Compound & Theory & V-Cl distance (reacting bond in the first reactant) [Å] & V-Cl Mayer bond order (reacting bond in the first reactant) & Hirshfeld charge on the V in the first reactant [e] & H-Si distance (reacting bond in the second reactant) [Å] & H-Si Mayer bond order (reacting bond in the second reactant) \\
\hline
the gas-phase silylation VOCl3 + SiHCl3 → VO(SiCl3)Cl2 + HCl & ωB97X-D3(BJ) & 2.12 & 1.12 & 0.45 & 1.47 & 0.94 \\